[HISS] oxygen vacancy with incorporated nitrogen near the interface between amorphous Al2O3 and the amorphous InGaZnO4 beneath it, 5.1 Å into the a-Al2O3 from interface 2 (remark: one site in one model; a metastable level in HSE06; includes a wider rearrangement of the stack; the same calculation in HSE06 missed its lab check): ε(+3/+2) − E_VBM, a-InGaZnO4 = 2.28 eV
[TASK] oxygen vacancy with incorporated nitrogen near the interface between amorphous SiO2 and the amorphous InGaZnO4 beneath it, 3.3 Å into the a-InGaZnO4 from interface 1 (remark: one site in one model; a metastable level in HSE06; the glass itself may hold the carrier; the passivant doesn't stay bonded at the defect; includes a wider rearrangement of the stack; an unsure charge correction; its depth differs with its charge; the same calculation in HSE06 missed its lab check): ε(+4/+3) − E_VBM, a-InGaZnO4 = 1.76 eV
[TASK] near-interface oxygen vacancy in a-HfO2/a-InGaZnO4, d = 0.7 Å from interface 1 into a-InGaZnO4, first shell 1 Hf / 1 In / 1 Zn (remark: one site in one model; the glass itself may hold the carrier; a nearby site is lower; a lower state of another sort isn't counted; a lower structure may be missing; the same calculation in HSE06 missed its lab check): ε(+2/0) − E_VBM, a-InGaZnO4 = 1.67 eV